DFT results

MS-B86bl gives a neutral Pd antisite on the Ga site (4-fold site) in Sr2Pd4Ga3Al (P-4m2, No. 115) (40-atom simulation cell, with respect to the elemental phases) (remark: doubtful: it includes the strain energy of another functional's geometry) an E_form of 0.50 eV.
vdW-DF-C09 predicts that a neutral Pb-on-Ca antisite (site 1 of 2) in Ca2ZrPbO6 (R3) (40-atom cell, from the pure elements) (remark: doubtful: it includes the strain energy of another functional's geometry) has an E_form of 4.76 eV.
DFT-HSE06 predicts that a neutral In monovacancy (site 5 of 5) in In5GaP2As4 (P3m1, No. 156) (48-atom simulation cell, with respect to the elemental phases) (remark: doubtful: it includes the strain energy of another functional's geometry) has an E_form of 4.17 eV.
DFT-r2SCAN predicts that a neutral Pd monovacancy (next to 4 Ge, 4 Ni, 4 Pd and 1 Si) in Pd2Ni2GeSi (P4mm, No. 99) (24-atom simulation cell, with respect to the elemental phases) has an E_form of 1.68 eV.
DFT (LDA) gives a neutral Se interstitial in Ag3VSe4 (P-43m, No. 215) (32-atom simulation cell, with respect to the elemental phases) (remark: doubtful: it includes the strain energy of another functional's geometry) an E_form of 1.25 eV.
DFT-PBEsol predicts that a neutral Se antisite on the Pb site (site 1 of 2) in Pb2SeTe (C2/m, No. 12) (36-atom simulation cell, with respect to the elemental phases) (remark: doubtful) has an E_form of 1.66 eV.
DFT-PBEsol gives a neutral Se monovacancy (4-fold site) in BaBiSe3 (P-1, No. 2) (30-atom simulation cell, with respect to the elemental phases) an E_form of 0.52 eV.
DFT-PBEsol gives a neutral I monovacancy in cesium calcium iodide (CsCaI3) (R-3c, No. 167) (30-atom simulation cell, with respect to the elemental phases) an E_form of 3.59 eV.